Calculated properties

Calculations on α-Al2O3 (R-3c) with DD-RSH-CAM yield a computed DD-RSH-CAM minimum direct gap minus fundamental gap of 0.00 eV. With HSE06 hybrid DFT, we obtain for α-Zr2O(PO4)2 (C2/m) a computed bandgap energy of 6.04 eV. Calculations on NbIrTe5 (Cmcm) with r²SCAN+rVV10 yield a formation energy of -0.35 eV per atom. Calculations on tetragonal PdAg3 (I4/mmm) with r2SCAN meta-GGA yield a density of 10.76 g/cm3, a decomposition energy (negative if stable) of 0 meV per atom, a cohesion energy of 3.25 eV per atom and a D(EF) of 0.26 per eV per atom. Calculations on orthorhombic CaPbAl4O8 (Imm2) with r²SCAN+rVV10 yield a V/N of 12.7 Å3/atom. Calculations on hexagonal AlZr3N2(10-11) (P6_3/mmc) with r2SCAN meta-GGA yield an E_surf of 1.83 J/m2. Calculations on tetragonal CrTiSbO6 (P4_2nm) with r²SCAN+U yield a ΔG_OH* of 0.97 eV, a ΔG_O* − ΔG_OH* of 1.33 eV and an absolute deviation of the OH* → O* reaction free energy from 1.6 eV of 0.27 eV. With r2SCAN meta-GGA, we obtain for Ta11RuSi24 (C2) an elastic shear modulus of 153 GPa and a modulus of elasticity of 365 GPa. With r2SCAN meta-GGA, we obtain for tetragonal Tb2Ir5P2 (P4/mmm) an elastic shear modulus of 118 GPa and a modulus of elasticity of 296 GPa. Calculations on cubic Fe13Sb3 (Pm-3m) with r2SCAN meta-GGA yield a V/N of 13.4 Å3/atom. With r2SCAN meta-GGA, we obtain for cubic TmIr (Pm-3m) an elastic shear modulus of 41 GPa. Calculations on orthorhombic La2Zn3Ga5 (Ibam) with r2SCAN meta-GGA yield a formation energy of -0.59 eV per atom. Calculations on tin substituting for vanadium in ilmenite-type CuVO3 (R-3) with the study of a defect (r²SCAN, against HSE06's band edges) yield an energy of formation of the defect with the Fermi energy at the gap centre, in the growth limit that favours it of 1.63 eV. Calculations on monoclinic MgAl2O4 (P2_1/c) with r2SCAN meta-GGA yield a K0 of 106 GPa. In experiments on MgAl2O4 (spinel, Fd-3m), the bulk modulus is 197.9 GPa (298 K, adiabatic). Calculations on monoclinic Ba19In9N9(11-1) (C2/m) with r²SCAN+rVV10 yield an E_surf of 0.53 J/m2. With r2SCAN meta-GGA, we obtain for orthorhombic In2TiO5 (Pnma) a K0 of 183 GPa.